formula; symmetry; system; theory; result
cubic Mg₃NiO₄; Pm-3m, no. 221; Pd substitutional on Ni (PdNi), 1 in 8; DFT-r2SCAN; "lattice parameter a 4.203 Å; average bond length at the dopant site (6 nearest neighbors) 2.197 Å; relative change in volume per atom 1.078 %"
Au2SnBi2; P21/m; -; MACE-MPA-0 (machine-learned potential); bulk modulus 47 GPa
tetragonal Sc₁₂ZrIn₃; P4/mmm, no. 123; Sn substitutional on In (SnIn) (site 2 of 2), 1 in 6; DFT-r2SCAN; energy of substitution -0.46 eV
Cu₅Al; -; thin (10-10)-oriented layer, about 8 Å thick ({11-20} on the underlying hexagonal axes), with Ag for the outermost Cu; DFT-HSE06; WF 4.05 eV
monoclinic Sr₂Pd₂Ga; C2/c, no. 15; -; DFT-r2SCAN; D(E) averaged from about 0.2 eV below to about 0.2 eV above E_F 0.299 states/eV per atom
Nb4ZnSi; P4/mcc; Al substituting for Si, 1 in 4; DFT-r2SCAN; energy of substitution 1.32 eV
RbK2TeH; P4/mmm; Cs substituting for Rb, 12.5% Cs; DFT (LDA); "computed maximum gap around the Fermi energy 2.388 eV; computed energy of the lowest unoccupied state relative to the highest occupied state 2.388 eV"
RbNdO2; R-3m; -; DFT-PBEsol; "D(E) averaged from about 0.2 eV below to about 0.2 eV above E_F 1.137 states/eV per atom; mean magnitude of the group velocity on the Fermi surface 0.855 10⁵ m/s; near-E_F spin polarization 100 %; maximum spin magnetic moment on a single atom 2.840 μB"